Computed values

CuGeF6 (space group P-3)
functional: SevenNet-0 (machine-learned potential)
Hill shear modulus: 19.42 GPa
Young's modulus E in the Hill approximation: 43.82 GPa
max. Γ phonon freq. (computed cell): 624.3 cm⁻¹
energy relative to the ordered R-3 structure: 151.1 meV/atom
Poisson's ratio (Hill): 0.129
longitudinal wave velocity of the polycrystalline aggregate: 3.400 km/s

Cs2CrF5 (space group P4/mmm)
functional: PET-OMat-S (machine-learned potential)
Hill shear modulus: 12.08 GPa
Young's modulus E in the Hill approximation: 30.55 GPa
max. Γ phonon freq. (computed cell): 531.9 cm⁻¹
Poisson's ratio (Hill): 0.264
longitudinal wave velocity of the polycrystalline aggregate: 3.169 km/s
S-wave velocity of the polycrystalline material: 1.795 km/s

ClNiO3Sr2 (space group P4/nmm, tetragonal)
functional: PET-OMat-S (machine-learned potential)
Hill shear modulus: 38.41 GPa
Young's modulus E in the Hill approximation: 94.21 GPa
elastic stiffness constant C11: 136.9 GPa
elastic stiffness constant C12: 52.51 GPa
elastic stiffness constant C13: 35.58 GPa
elastic stiffness constant C33: 55.89 GPa

NiSeTe (space group P2_13, cubic)
functional: DFT-PBEsol
Hill shear modulus: 45.13 GPa
Young's modulus E in the Hill approximation: 117.8 GPa
elastic stiffness constant C11: 166.5 GPa
elastic stiffness constant C12: 68.35 GPa
elastic stiffness constant C44: 42.67 GPa
Poisson's ratio (Hill): 0.306

BaFeO6ScSr (space group F-43m, cubic)
functional: DFT-PBEsol
remark: not the ground state
Hill shear modulus: 94.58 GPa
Young's modulus E in the Hill approximation: 237.8 GPa
elastic stiffness constant C11: 293.1 GPa
elastic stiffness constant C12: 98.40 GPa
elastic stiffness constant C44: 92.78 GPa
maximum atom-resolved spin moment: 2.185 μB

TaCo2B (space group P21/c)
functional: MACE-MPA-0 (machine-learned potential)
Hill shear modulus: 115.6 GPa
Young's modulus E in the Hill approximation: 305.8 GPa
Poisson's ratio (Hill): 0.323
longitudinal wave velocity of the polycrystalline aggregate: 6.093 km/s
S-wave velocity of the polycrystalline material: 3.119 km/s
Debye temperature from elastic constants: 470.4 K

Al4Hf2Zr (space group I4/mmm, tetragonal)
functional: SevenNet-0 (machine-learned potential)
Hill shear modulus: 24.43 GPa
Young's modulus E in the Hill approximation: 67.85 GPa
elastic stiffness constant C11: 177.0 GPa
elastic stiffness constant C12: 98.07 GPa
elastic stiffness constant C13: 68.09 GPa
elastic stiffness constant C33: 122.2 GPa

carbon dioxide (space group R-3m, rhombohedral)
functional: SevenNet-0+D3(BJ) (machine-learned potential)
Hill shear modulus: 6.86 GPa
Young's modulus E in the Hill approximation: 17.90 GPa
elastic stiffness constant C11: 29.52 GPa
elastic stiffness constant C12: 12.66 GPa
elastic stiffness constant C13: 4.86 GPa
elastic stiffness constant C33: 33.70 GPa
experiment: CO2 (solid, Pa-3): Young's modulus 13.12 GPa (80 K)

CrNi5P (space group P4/mmm, tetragonal)
functional: MACE-MPA-0 (machine-learned potential)
Hill shear modulus: 83.66 GPa
Young's modulus E in the Hill approximation: 218.7 GPa
elastic stiffness constant C11: 276.0 GPa
elastic stiffness constant C12: 149.5 GPa
elastic stiffness constant C13: 144.8 GPa
elastic stiffness constant C33: 273.4 GPa

Cu2NiPd9 (space group P4/mmm, tetragonal)
functional: PET-OMat-S (machine-learned potential)
Hill shear modulus: 48.27 GPa
Young's modulus E in the Hill approximation: 131.8 GPa
elastic stiffness constant C11: 194.8 GPa
elastic stiffness constant C12: 149.3 GPa
elastic stiffness constant C13: 146.6 GPa
elastic stiffness constant C33: 196.5 GPa

Cd2O4Pb (space group Pbam, orthorhombic)
functional: DFT-r2SCAN
Hill shear modulus: 42.99 GPa
Young's modulus E in the Hill approximation: 116.8 GPa
Poisson's ratio (Hill): 0.358
longitudinal wave velocity of the polycrystalline aggregate: 4.728 km/s
S-wave velocity of the polycrystalline material: 2.224 km/s

Pd5Pt (space group C2/m, monoclinic)
functional: MACE-MPA-0 (machine-learned potential)
Hill shear modulus: 52.20 GPa
Young's modulus E in the Hill approximation: 141.5 GPa
Poisson's ratio (Hill): 0.355
longitudinal wave velocity of the polycrystalline aggregate: 4.226 km/s
S-wave velocity of the polycrystalline material: 2.002 km/s
Debye temperature from elastic constants: 269.2 K